Simulation summary

We ran spin-polarised G0W0@HSE06 (with r2SCAN+U's spin-orbit coupling added) on monoclinic manganese(II) tungstate in #13 (start: HSE06) and found that its E_g (HSE06+G0W0+SOC) is 3.83 eV, its conduction band edge spin splitting (HSE06+G0W0 with SOC) is 0.00 eV and its offset of the lowest unoccupied d level above the conduction band edge from HSE06-based G₀W₀ including spin-orbit coupling is 0.00 eV.
When orthorhombic O4 Sn1 V1 in #65 (start: HSE06) is calculated with spin-polarised G0W0@HSE06 (with r2SCAN+U's spin-orbit coupling added), the E_g (HSE06+G0W0+SOC) is 2.91 eV, the conduction band edge spin splitting (HSE06+G0W0 with SOC) is 0.57 eV and the offset of the lowest unoccupied d level above the conduction band edge from HSE06-based G₀W₀ including spin-orbit coupling is 0.00 eV.
We ran spin-polarised G0W0@HSE06 (with r2SCAN+U's spin-orbit coupling added) on rock-salt manganese monosulfide (start: HSE06) and found that its E_g (HSE06+G0W0+SOC) is 3.40 eV, its conduction band edge spin splitting (HSE06+G0W0 with SOC) is 0.00 eV and its offset of the lowest unoccupied d level above the conduction band edge from HSE06-based G₀W₀ including spin-orbit coupling is 0.00 eV.
We ran spin-polarised G0W0@HSE06 (with r2SCAN+U's spin-orbit coupling added) on Mg2MnWO6 in R3 (start: HSE06) and found that its E_g (HSE06+G0W0+SOC) is 3.80 eV, its conduction band edge spin splitting (HSE06+G0W0 with SOC) is 0.00 eV and its offset of the lowest unoccupied d level above the conduction band edge from HSE06-based G₀W₀ including spin-orbit coupling is 0.00 eV.